{"compound": "inward hopping of N atoms at the stepped (211) facet of Ir", "system": "N coverage 1.4 atoms/nm², from the most stable surface site to the most stable subsurface site up to 2.15 Å deep", "method": "RPBE + harmonic transition-state theory on rescaled rev-vdW-DF2 geometries and vibrations", "log₁₀ rate constant (s⁻¹) at 200 °C": -13.6, "log₁₀ rate constant (s⁻¹) at 300 °C": -9.0, "log₁₀ rate constant (s⁻¹) at 400 °C": -5.8}